Within ωB97M-V/SMD//B3LYP-D4 with no outer waters, [Pd(OH)3(H2O)]⁻(aq) (singlet with a square-planar ligand arrangement) is found to have a lowest Wiberg bond order from Pd to hydroxide of 0.40, a highest Wiberg bond order from Pd to hydroxide of 0.48 and a Wiberg bond order from Pd to water of 0.21.